Computed values

Within DFT (r2SCAN), the (101) surface of Sc17Ti4Ta4C21 [P-1] is found to have a surface energy of 2.0 J/m².

spinel MnCr₂S₄ was studied in hybrid DFT (HSE06), where its calculated band gap Eg equals 2.2 eV.

Within r2SCAN, for its lowest face, YThHfN₃ [P3m1, No. 156] is found to have a γs of 1.34 J/m² and a WF of 1.95 eV.

Within r2SCAN+rVV10, K2SnCl4 [Cc] is found to have a self-trapping energy EST of a hole of 1.16 eV and a self-trapped hole level depth of 2.67 eV.

Within DFT (r2SCAN), Sr7HgTe7 [P4/nmm] is found to have a net magnetic moment μ of 0.0 μB/atom.

RbBa2Sr2Ca2H5S4 [I4/mmm] was studied in DFT (r2SCAN), where its cell volume per atom equals 23 A^3/atom.

Within DFT (r2SCAN), the (021) surface of TiNb2Co2NiSi3 [Pnma] (no spin) is found to have an electron work function of 3.9 eV.

Sr4La5In5Ta2O24 [P-1] was studied in DD-r2SCANH with spin-orbit coupling, where its calculated band gap Eg equals 5.5 eV.